Simulation summary

[HSE12s] manganese aluminum (Pm-3m), (110) face, 6.2 Å thin film: work function = 4.35 eV
[v2-sregTM] Sn2Te2Se (R-3m), two-dimensional (2D) nanosheet, 2-layer-thick film: work function = 4.82 eV
[r2SCAN] Ni2Y3Si2 (Immm), (100) face, 6.0 Å thin film: work function = 3.47 eV
[PBEsol] Pt3YAs (I4mm), (100) face, 8.0 Å thin film: work function = 4.06 eV
[r2SCAN] Nb6Ta2Ti (C2/m), (001) face, 5.0 Å thin film: work function = 3.70 eV
[HSE06] V2TiC2, slab cut parallel to the (11-20) plane, thickness ≈ 7 Å, indices referred to the ordered cell, Mo substituted for the outermost Ti (remark: doubtful): work function = 3.85 eV
[r2SCAN] Sc3NiZn2 (Cmmm), (010) surface, 20.6 Å film: work function = 3.92 eV
[rev-vdW-DF2] CuAg2SbSe4 (I-42m), (100) face, 11.5 Å thin film: work function = 5.02 eV
[LDA] Al2CuNiCo (P3m1), (11-20) face, 7.8 Å thin film: work function = 4.88 eV
[HSE06] Al3CuY3Ge2 (P-62m), (10-10) face, 12.0 Å thin film: work function = 3.03 eV
[optPBE-vdW] Ba2TaAs3, (100) film, about 13 Å thick (on the ordered crystal's own axes), with Sb for the outermost As: work function = 2.93 eV
[LDA] Ni2Fe7, slab cut parallel to the (0001) plane, approximately 7 Å thick, {111} in cubic notation, with cobalt replacing the outermost iron: work function = 4.69 eV
[r2SCAN+D3(BJ)-ATM] Cu2Ti (P6/mmm), (10-10) face, 10.9 Å thin film: work function = 4.81 eV
[TASK] Au4YLa, slab cut parallel to the (101) plane, roughly 10 Å in thickness, outermost Au sites occupied by Ag: work function = 3.63 eV
[PBEsol] Mo5V4 (C2/m), (110) face, 3.7 Å thin film: work function = 4.28 eV
[mBEEF] Au7Pd5 (C2/m), (100) face, 19.3 Å thin film: work function = 5.26 eV